DFT (PBEsol) run on ZnCuAuRh in Pmmm, #47 finished: electron-phonon resistivity at 300 K = 9.1 micro-ohm cm
DFT (r2SCAN) run on Ta4AlW5 in P4/mmm, +1% biaxial strain in the (001) plane finished: DOS within ~0.2 eV of EF = 0.661 states/eV per atom, elastic strain energy = 3.753 meV atom⁻¹, average in-plane stress (σxx + σyy)/2 (tensile > 0) = 3.996 GPa